Calculated properties

Formula	Symmetry	Case	Functional	Remark	Result
BaAgPb4	Cmcm	-	r2SCAN+rVV10	-	magnetization M 0.00 μB/atom
Zn2GeS4	I-42m	-	QSGW	-	QSGW direct band gap 4.54 eV
thallium(III) sulfide (Tl2S3)	P61	-	HSE	-	calculated direct band gap 1.17 eV; calculated Eg^SOC 1.17 eV
CuIn3P2S2(001) slab	P-4m2	-	r²SCAN	may be polar	specific surface energy 0.93 J/m^2
CaMgF4	P21/c	(100) surface	r²SCAN	-	E_vac − E_VBM 7.92 eV
Zr4AlC2	Cmcm	N as a dilute alloying solute	GGA-PBEsol	-	heat of solution of nitrogen on the carbon sublattice -3.87 eV; solution energy of N on the C site at saturation 0.11 eV; change in supercell volume on replacing one carbon atom with nitrogen -2.8 Å³
PbBi4S7	Cm	-	HSE	-	calculated electronic band gap 1.49 eV
ScTi4N4	I4/m	-	r²SCAN	-	crystallographic density Dx 4.94 g/cc; ΔE vs. competing phases 38 meV atom⁻¹; atomization energy per atom 6.48 eV atom⁻¹; density of states at the Fermi level 0.32 per eV per atom